Calculated properties

Q: What does DFT (r2SCAN) give for orthorhombic RbAg3Cd2 (Cmcm, No. 63)?
A: The cell volume per atom is 25.9 Å^3/atom.

Q: What does DFT (r2SCAN) give for cubic ordered NbW0.5Mo0.5 (Fm-3m, No. 225)?
A: The shear modulus G is 78 GPa and the Young's modulus of elasticity is 210 GPa.

Q: What does the study of a defect (r2SCAN, against HSE06's band edges) give for an interstitial phosphorus atom (P_{i}) in cubic CoSbS (P213, No. 198)?
A: The ΔEf of the defect at midgap under optimal growth conditions for its formation is 4.40 eV and the energy to form the interstitial from its elemental reservoir at a mid-gap Fermi level is 3.65 eV.

Task: estimate the r2SCAN, with HSE06's ε∞ result for orthorhombic LiGdO2 (Pnma, No. 62).
Answer: maximum zone-center phonon frequency with LO-TO splitting 703 1/cm